DFT results

TiNi4Ga3 (Im-3m) was studied in r²SCAN, where its calculated band gap Eg equals 0.00 eV.